Simulation summary

Th₂OsI₂ in No. 166 by HSE06+D3 => magnetization M 0.00 μB/atom